Calculations on Ga substituting for Co in Fe7Co (space group Pmmm) (1 in 4) with PBEsol+DMFT yield a maximum long-time d-shell magnetic moment in the paramagnetic phase of 1.790 μ_B and a largest instantaneous d-electron local moment of 2.350 μ_B.

With PBEsol+DMFT, we obtain for a neutral Fe-on-Hf antisite in HfFeCo4 (space group F-43m) (24-atom cell) a maximum long-time d-shell magnetic moment in the paramagnetic phase of 2.627 μ_B and a largest instantaneous d-electron local moment of 2.819 μ_B.

Calculations on BiFe$_2$SbO$_8$ (space group Immm) with PBEsol+DMFT (remark: not the ground state) yield a maximum long-time d-shell magnetic moment in the paramagnetic phase of 4.695 μ_B and a largest instantaneous d-electron local moment of 4.725 μ_B.

With PBEsol+DMFT, we obtain for Mn$_3$Ge (311) (space group Pm$\bar{3}$m) (4.3 Å thick layer) a maximum long-time d-shell magnetic moment in the paramagnetic phase of 3.235 μ_B and a largest instantaneous d-electron local moment of 3.465 μ_B.

With PBEsol+DMFT, we obtain for an aluminum-on-tin substitution ($\mathrm{Al_{Sn}}$) in SnOsNbLi (space group F$\bar{4}$3m) (x_Al = 25%) a maximum long-time d-shell magnetic moment in the paramagnetic phase of 0.053 μ_B and a largest instantaneous d-electron local moment of 1.710 μ_B.

With PBEsol+DMFT, we obtain for Co$_4$FeVB$_8$ (space group C2/m) a maximum long-time d-shell magnetic moment in the paramagnetic phase of 1.052 μ_B and a largest instantaneous d-electron local moment of 1.973 μ_B.

With PBEsol+DMFT, we obtain for Hf2Ta2V3C7 (space group R3m) a maximum long-time d-shell magnetic moment in the paramagnetic phase of 0.208 μ_B and a largest instantaneous d-electron local moment of 1.760 μ_B.

With PBEsol+DMFT, we obtain for the (110) surface of ScRh4 (space group I4/m) (4.3 Å film) a maximum long-time d-shell magnetic moment in the paramagnetic phase of 0.174 μ_B, a largest instantaneous d-electron local moment of 1.259 μ_B and an effective mass enhancement of 1.274.

Calculations on a neutral calcium-site vacancy ($\mathrm{V_{Ca}}$) in Ga$_4$CoCa (space group Pmma) (24-atom supercell) with PBEsol+DMFT yield a maximum long-time d-shell magnetic moment in the paramagnetic phase of 0.166 μ_B and a largest instantaneous d-electron local moment of 1.373 μ_B.

Calculations on a nitrogen-on-oxygen substitution ($\mathrm{N_{O}}$) (next to 2 Ta) in RuTaBa$_2$O$_6$ (space group P4/mmm) (substitution level 1/24) with PBEsol+DMFT yield a maximum long-time d-shell magnetic moment in the paramagnetic phase of 0.695 μ_B and a largest instantaneous d-electron local moment of 1.467 μ_B.

Calculations on CoZr$_2$ (space group I4/mcm) with PBEsol+DMFT yield a maximum long-time d-shell magnetic moment in the paramagnetic phase of 0.153 μ_B, a largest instantaneous d-electron local moment of 1.443 μ_B and an effective mass enhancement of 1.128.

Calculations on MoCuAl4 (space group P4/mmm) with PBEsol+DMFT yield a maximum long-time d-shell magnetic moment in the paramagnetic phase of 0.269 μ_B and a largest instantaneous d-electron local moment of 1.801 μ_B.

With PBEsol+DMFT, we obtain for Mn substituting for Zn in wurtzite ZnSe (space group P63mc) (1 in 18) a maximum long-time d-shell magnetic moment in the paramagnetic phase of 4.805 μ_B and a largest instantaneous d-electron local moment of 4.825 μ_B.

Calculations on HfZrVSe6 (space group R3) with PBEsol+DMFT yield a maximum long-time d-shell magnetic moment in the paramagnetic phase of 1.300 μ_B, a largest instantaneous d-electron local moment of 2.071 μ_B and an effective mass enhancement of 2.118.

Calculations on Ba3Cu2O6 (space group I4/mmm) with PBEsol+DMFT yield a maximum long-time d-shell magnetic moment in the paramagnetic phase of 0.232 μ_B, a largest instantaneous d-electron local moment of 0.910 μ_B and an effective mass enhancement of 1.357.

With PBEsol+DMFT, we obtain for Heusler AlPd$_2$Hf (110) (space group Fm$\bar{3}$m) (4.5 Å thick layer) a maximum long-time d-shell magnetic moment in the paramagnetic phase of 0.019 μ_B, a largest instantaneous d-electron local moment of 0.777 μ_B and an effective mass enhancement of 1.006.

Calculations on InNiCoHf (space group F$\bar{4}$3m) with PBEsol+DMFT yield a maximum long-time d-shell magnetic moment in the paramagnetic phase of 0.630 μ_B, a largest instantaneous d-electron local moment of 1.495 μ_B and an effective mass enhancement of 1.881.

With PBEsol+DMFT, we obtain for Pt$_3$MnO$_6$ (space group Cmmm) (remark: not the ground state) a maximum long-time d-shell magnetic moment in the paramagnetic phase of 4.855 μ_B and a largest instantaneous d-electron local moment of 4.870 μ_B.

With PBEsol+DMFT, we obtain for Ni$_2$CoTiSi$_2$ (space group P2$_1$/m) a maximum long-time d-shell magnetic moment in the paramagnetic phase of 0.186 μ_B and a largest instantaneous d-electron local moment of 1.621 μ_B.

With PBEsol+DMFT, we obtain for InRhZr (space group Amm2) a maximum long-time d-shell magnetic moment in the paramagnetic phase of 0.054 μ_B, a largest instantaneous d-electron local moment of 1.212 μ_B and an effective mass enhancement of 1.039.

With PBEsol+DMFT, we obtain for a neutral Ge vacancy in Heusler LiNi2Ge (space group Fm-3m) (32-atom cell) a maximum long-time d-shell magnetic moment in the paramagnetic phase of 0.105 μ_B and a largest instantaneous d-electron local moment of 0.964 μ_B.

Calculations on CrLiCs$_2$Br$_6$ (space group P$\bar{3}$m1) with PBEsol+DMFT yield a maximum long-time d-shell magnetic moment in the paramagnetic phase of 3.163 μ_B and a largest instantaneous d-electron local moment of 3.332 μ_B.

Calculations on a (0001)-oriented slab of Ga$_2$Mn$_2$Si (≈10-Å-thick layer with the outermost Ga substituted by Al, indices in the ordered crystal's lattice basis) with PBEsol+DMFT yield a maximum long-time d-shell magnetic moment in the paramagnetic phase of 2.759 μ_B and a largest instantaneous d-electron local moment of 3.095 μ_B.

With PBEsol+DMFT, we obtain for NiIrMo$_2$Ge$_2$ (001) (space group P$\bar{4}$m2) (12.6 Å thick layer) a maximum long-time d-shell magnetic moment in the paramagnetic phase of 0.821 μ_B, a largest instantaneous d-electron local moment of 1.940 μ_B and an effective mass enhancement of 1.699.

Calculations on a neutral Zr-on-Sn antisite (site 1 of 4) in ZrMn6AlSn5 (space group P-6m2) (39-atom cell) with PBEsol+DMFT yield a maximum long-time d-shell magnetic moment in the paramagnetic phase of 2.239 μ_B and a largest instantaneous d-electron local moment of 2.810 μ_B.

Calculations on MnTl$_2$NaCl$_6$ (space group I4/m) with PBEsol+DMFT yield a maximum long-time d-shell magnetic moment in the paramagnetic phase of 4.039 μ_B and a largest instantaneous d-electron local moment of 4.125 μ_B.

Calculations on an iron-on-nickel substitution ($\mathrm{Fe_{Ni}}$) in Ni$_2$GeO$_4$ (space group I4$_1$/amd) (substitution level 1/8) with PBEsol+DMFT yield a maximum long-time d-shell magnetic moment in the paramagnetic phase of 3.818 μ_B and a largest instantaneous d-electron local moment of 3.842 μ_B.

Calculations on Ga$_4$Mn$_2$Y (101) (space group I4/mmm) (4.0 Å thick layer) with PBEsol+DMFT yield a maximum long-time d-shell magnetic moment in the paramagnetic phase of 3.800 μ_B and a largest instantaneous d-electron local moment of 3.903 μ_B.

With PBEsol+DMFT, we obtain for PtCo$_4$ (110) (space group I4/m) (8.0 Å thick layer) a maximum long-time d-shell magnetic moment in the paramagnetic phase of 1.665 μ_B, a largest instantaneous d-electron local moment of 1.904 μ_B and an effective mass enhancement of 3.839.

Calculations on a neutral niobium-on-hafnium antisite defect ($\mathrm{Nb_{Hf}}$) (next to 2 C and 4 N) in Nb$_2$Hf$_2$CN$_3$ (space group P4/mmm) (32-atom supercell) with PBEsol+DMFT yield a maximum long-time d-shell magnetic moment in the paramagnetic phase of 0.082 μ_B and a largest instantaneous d-electron local moment of 1.628 μ_B.

Calculations on InAuNi$_2$Sb (space group P3m1) with PBEsol+DMFT yield a maximum long-time d-shell magnetic moment in the paramagnetic phase of 0.070 μ_B and a largest instantaneous d-electron local moment of 0.958 μ_B.

With PBEsol+DMFT, we obtain for V$_5$S$_4$ (space group I4/m) a maximum long-time d-shell magnetic moment in the paramagnetic phase of 0.243 μ_B and a largest instantaneous d-electron local moment of 1.857 μ_B.